Computed values

Σ99 [1-10](557) symmetrical tilt boundary of an FCC Rh bicrystal
functional: RPBE
remark: not checked against measurements
work of separation: 2.90 J/m²

asymmetric Σ5 (740)/(810) [001] tilt boundary in fcc copper
functional: DFT (r2SCAN)
remark: not checked against measurements
work of separation: 2.83 J/m²

Σ5 (001) twist grain boundary in bcc Ta
functional: DFT (r2SCAN)
remark: not checked against measurements; the cut leaves faces that lie above the crystal's plain ones
work of separation: 4.77 J/m²

Σ67 (776)[1-10] symmetric tilt grain boundary in bcc Mo
functional: DFT (r2SCAN)
remark: not checked against measurements
work of separation: 4.36 J/m²

(11-25)/(11-25) symmetric tilt interface with common [1-100] axis between two grains of hcp Ru
functional: DFT (r2SCAN)
remark: not checked against measurements
work of separation: 4.76 J/m²

Σ3 (55-1)/(117) [1-10] asymmetric tilt GB in bcc W
functional: DFT (r2SCAN)
remark: not checked against measurements
work of separation: 5.88 J/m²

fcc silver bicrystal with a Σ3 [1-10] asymmetric tilt boundary joining (11-1) and (-1-15) planes
functional: DFT (r2SCAN)
remark: not checked against measurements; a lower structure may exist; may depend on the cell's size; the boundary is a wide layer
work of separation: 1.57 J/m²

Σ65 (740)[001] symmetric tilt grain boundary in diamond-cubic Si
functional: hybrid DFT (HSE06)
remark: not checked against measurements
work of separation: 2.65 J/m²

the Σ5 (210)[001] symmetric tilt grain boundary in fcc Ir
functional: DFT (r2SCAN)
remark: not checked against measurements
work of separation: 5.07 J/m²

(21-32) twin grain boundary in WC-structure TaN
functional: DFT-PBEsol
remark: not checked against measurements; the cut leaves faces that lie above the crystal's plain ones
work of separation: 4.05 J/m²

Σ65 (740)[001] symmetric tilt grain boundary in fcc Al
functional: RPBE
remark: not checked against measurements
work of separation: 1.37 J/m²

Σ3 (112)[1-10] symmetric tilt grain boundary in CsCl-type RhAl
functional: DFT (r2SCAN)
remark: not checked against measurements
work of separation: 3.93 J/m²